First-principles data

crystal  space group  system  method  remark  result
GePdPtSi  No. 11  (010) surface plane, t_film = 7.2 Å  PBEsol  -  density of states within about 0.2 eV of the Fermi level 0.357 states/eV per atom
hexagonal NW  No. 187  (11-20) surface plane, t_film = 7.2 Å  PBE  -  density of states within about 0.2 eV of the Fermi level 0.644 states/eV per atom
ordered Ta₀.₆Nb₀.₄  No. 12  (001) surface plane, t_film = 10.3 Å  r²SCAN+rVV10  -  density of states within about 0.2 eV of the Fermi level 1.155 states/eV per atom
MnS  No. 225  (001) surface plane, t_film = 9.9 Å  PBEsol  not the ground state  density of states within about 0.2 eV of the Fermi level 0.661 states/eV per atom; spin polarisation near the Fermi level -12.75 %; largest spin moment on one atom 3.975 μB
rock-salt InN  Fm-3m  (001) surface, 13.9 Å film  revPBE  doubtful  density of states within about 0.2 eV of the Fermi level 0.040 states/eV per atom
PdCoOSe  R3m  -  PBE  -  density of states within about 0.2 eV of the Fermi level 0.695 states/eV per atom; mean Fermi velocity 1.984 10⁵ m/s
Pt2Mo-type Ni₂V  No. 71  (001) surface plane, t_film = 7.5 Å  PBEsol  -  density of states within about 0.2 eV of the Fermi level 1.416 states/eV per atom
NiSi₂  No. 225  -  PBE  -  density of states within about 0.2 eV of the Fermi level 0.304 states/eV per atom; mean Fermi velocity 6.816 10⁵ m/s
AgW₂  No. 69  (001) surface plane, t_film = 20.8 Å  LDA  -  density of states within about 0.2 eV of the Fermi level 0.732 states/eV per atom
HfZrN2  C2/m  (010) surface, 7.9 Å film  PBE  -  density of states within about 0.2 eV of the Fermi level 0.586 states/eV per atom
FeMn  No. 221  (110) surface plane, t_film = 11.6 Å  LDA  doubtful  density of states within about 0.2 eV of the Fermi level 1.340 states/eV per atom; spin polarisation near the Fermi level 35.74 %; largest spin moment on one atom 2.673 μB
rock salt HfN  No. 225  (001) surface plane, t_film = 13.6 Å  PBEsol  -  density of states within about 0.2 eV of the Fermi level 0.278 states/eV per atom